{"compound": "CuAsO3", "space_group": "R-3", "method": "HSE06 + SOC", "remark": "The holes are so heavy that they may hop rather than move in bands, which the calculation assumes", "intrinsic σ/τ along the a axis at 900 K [×10¹⁸ per Ω m s]": 0.26, "ratio of c-axis electrical conductivity to relaxation time at 600 K without doping [×10¹⁸ per Ω m s]": 0.0088}
{"compound": "LaCeZn2As2O2", "space_group": "P4mm", "method": "DFT-r2SCAN", "DOS(E_F) [per eV per atom]": 0.039}